First-principles data

Compound	Space group	Method	Formation energy [eV per atom]
BaCa₂Ag₄	Immm	r²SCAN	-0.28